Calculated properties

vdW-DF2 predicts that a (10-10)-oriented surface of Co5Mo (P-62m, hexagonal) (thickness t = 7.5 Å) has a magnetic moment of 0.81 μB/atom.
DFT (PBEsol) gives Au9MnMg2 (P4/mmm, tetragonal) a DOS spin polarization near EF of -20.94 % and a maximum spin magnetic moment on a single atom of 4.179 Bohr magnetons.
r2SCAN meta-GGA predicts that SnHf4C2As (P-6m2, hexagonal) (remark: doubtful: the average over energy may be far from the value at the Fermi level itself, and can even change the other way) has a density of states within about 0.4 eV of the Fermi energy of 0.301 states/eV per atom.
DD-RSH-CAM predicts that Sr substituting for Cd in zinc-blende CdTe (F-43m) (1 in 16) has a calculated largest energy gap near the Fermi level of 1.952 eV and a calculated highest occupied to lowest unoccupied eigenvalue gap of 1.952 eV. Experiment gives undoped CdTe (F-43m) a band gap of 1.45 eV (298 K).
PET-OMAD-S (machine-learned potential) predicts that Ag2Au3 (P4/m, tetragonal) has a Hill-averaged shear modulus GH of 33.28 GPa, a modulus of elasticity (Hill average) of 92.36 GPa, an elastic stiffness constant C11 of 177.8 GPa, an elastic stiffness constant C12 of 116.0 GPa, an elastic stiffness constant C13 of 118.0 GPa and an elastic stiffness constant C33 of 170.3 GPa.
DFT (PBEsol) predicts that a neutral Cu interstitial in BaSrGa4O8 (P-31m) (42-atom cell, from the pure elements) has a formation enthalpy of 3.33 eV.
r2SCAN meta-GGA predicts that Ge substituting for In (Ge_In) in In2PdHf (P4/mmm, tetragonal) (substituted fraction x = 1/16) has a substitution energy of 0.38 eV.
DFT-LDA predicts that Sr substituting for Ba (Sr_Ba) (site 3 of 3) in SnPd2Ba5 (Fmmm, orthorhombic) (substituted fraction x = 1/20) (remark: doubtful: it includes the strain energy of another functional's geometry) has a substitution energy of -0.11 eV.